PBE gives a 2D slab of TaHf2S2Se4 (+1.5% equibiaxial in-plane strain) a WF of 5.04 eV.
PW91 gives a 2D slab of TiZrWS6 a WF of 5.54 eV.
PBE+SOC predicts that a 2D slab of PtSeTe (+1% equibiaxial in-plane strain) (remark: doubtful) has a WF of 4.93 eV.
PBE gives a 2D slab of WNbS4 (lattice parameters set to NbWSe4 values) a WF of 6.03 eV.
PBE gives a 2D slab of CoTe2 a WF of 4.92 eV.
PBEsol gives a 2D slab of NiSb2Te4 a WF of 4.32 eV.
PBE predicts that a 2D slab of ReTiS4 (+0.75% equibiaxial in-plane strain) has a WF of 5.84 eV.
PBEsol+SOC gives a 2D slab of TaMoS2Te2 a WF of 4.53 eV.